Task: estimate the r2SCAN result for a (010) slab of orthorhombic CoGeNiSi [Pmc2$_{1}$] (11.8 Å thick film).
Answer: calculated energy gap 0.0 eV